According to DFT-r2SCAN, the erbium nickel phosphide Er2Ni12P7 [#174] has an electrons per atom (filled shells, Er 5d) of 2.5, an electrons per atom (filled shells, Ni 3d) of 8.8, a band centre from the Fermi level (filled shells, Ni 3d) of -2.50 eV, an electrons per atom (filled shells, P 3p) of 3.8 and a band centre from the Fermi level (filled shells, P 3p) of -5.45 eV. At the DFT-r2SCAN level, intermetallic Sc3Ir2Ga9 [#71] shows an electrons per atom (filled shells, Ga 4p) of 2.3 and a band centre from the Fermi level (filled shells, Ga 4p) of -4.27 eV. At the DFT-r2SCAN level, the tantalum niobium nickel phosphide TaNbNiP [#11] shows an electrons per atom (filled shells, Ta 5d) of 4.1, a band centre from the Fermi level (filled shells, Ta 5d) of -2.94 eV, an electrons per atom (filled shells, Nb 4d) of 4.4, a band centre from the Fermi level (filled shells, Nb 4d) of -2.57 eV, an electrons per atom (filled shells, Ni 3d) of 8.7 and a band centre from the Fermi level (filled shells, Ni 3d) of -2.69 eV. At the DFT-r2SCAN level, intermetallic Ag3Au5 [#25] shows an electrons per atom (filled shells, Ag 4d) of 9.9, a band centre from the Fermi level (filled shells, Ag 4d) of -4.63 eV, an electrons per atom (filled shells, Au 5d) of 9.8 and a band centre from the Fermi level (filled shells, Au 5d) of -4.28 eV.